cubic Cu₄HgSn [F-43m, #216] | DFT-r2SCAN | density ρ 10.75 g/cc | energy above the convex hull of competing phases 108 meV per atom | E_coh 3.11 eV atom⁻¹ | D(EF) 0.25 per eV per atom
cubic CsBaP [F-43m, #216] | DFT-r2SCAN | density ρ 3.98 g/cc | energy above the convex hull of competing phases 179 meV per atom | E_coh 2.75 eV atom⁻¹
trigonal Ni₂Cr₂Ge₂O₉ [P-3c1, #165] | r²SCAN+U | density ρ 5.91 g/cc | energy above the convex hull of competing phases 48 meV per atom
Ti3SiN2 [P63/mmc] | DFT-r2SCAN | density ρ 4.89 g/cc | energy above the convex hull of competing phases 42 meV per atom | E_coh 6.23 eV atom⁻¹ | D(EF) 0.39 per eV per atom
orthorhombic SrFeCuAs₂ [Cccm, #66] | DFT-r2SCAN | density ρ 5.96 g/cc | energy above the convex hull of competing phases -18 meV per atom | E_coh 3.86 eV atom⁻¹ | D(EF) 0.11 per eV per atom
orthorhombic RbWSbO₆ [Ima2, #46] | DFT-r2SCAN | density ρ 5.93 g/cc | energy above the convex hull of competing phases -38 meV per atom | E_coh 5.23 eV atom⁻¹
PtSn3Se4S4 [P-3m1] | r²SCAN+rVV10 | density ρ 5.90 g/cc | energy above the convex hull of competing phases 60 meV per atom | E_coh 3.74 eV atom⁻¹
Nd2TiO5 [P21/c] | DFT-PBEsol | density ρ 5.84 g/cc | energy above the convex hull of competing phases 47 meV per atom
monoclinic Ba₂PbHgO₆ [C2/m, #12] | DFT-r2SCAN | density ρ 8.29 g/cc | energy above the convex hull of competing phases 136 meV per atom | E_coh 3.98 eV atom⁻¹ | D(EF) 0.20 per eV per atom
monoclinic Cu₂PdO₂ [P2/m, #10] | r²SCAN+U | density ρ 5.22 g/cc
RbScS2 [P63/mmc] | r²SCAN+rVV10 | density ρ 3.37 g/cc | energy above the convex hull of competing phases -61 meV per atom | E_coh 4.82 eV atom⁻¹
triclinic Zr₃Ti₅Re [P1, #1] | DFT-r2SCAN | density ρ 6.82 g/cc | energy above the convex hull of competing phases 52 meV per atom | E_coh 5.41 eV atom⁻¹ | D(EF) 1.16 per eV per atom
monoclinic LaMg₅Sb₉Se₉S₁₁ [Cm, #8] | DFT-r2SCAN | density ρ 4.20 g/cc | energy above the convex hull of competing phases 30 meV per atom | E_coh 3.41 eV atom⁻¹
hexagonal Ni₅Sb₄Se [P6₃/mmc, #194] | DFT-r2SCAN | density ρ 8.48 g/cc | energy above the convex hull of competing phases 39 meV per atom | E_coh 3.83 eV atom⁻¹ | D(EF) 0.49 per eV per atom
hexagonal MoO₃ [P6₃/mcm, #193], NM calculation | r²SCAN+U | density ρ 3.94 g/cc; vs measured: MoO3 (Pnma): density = 4.7 g/cm³ (given as relative density)
rhombohedral Ba₃N₂ [R-3c, #167] | r²SCAN+rVV10 | density ρ 5.63 g/cc | energy above the convex hull of competing phases 111 meV per atom | E_coh 3.82 eV atom⁻¹; vs measured: Ba3N2 (phase not stated): density = 4.78 g/cm³ (298 K)